Computed values

With r²SCAN+rVV10, we obtain for a (010)-oriented In$_2$Te$_2$Se surface in Cc a surface formation energy of 0.41 J/m^2. Calculations on the (100) surface of Rb2HgSnSe4 in I-42m with r2SCAN yield a surface formation energy of 0.22 J/m^2.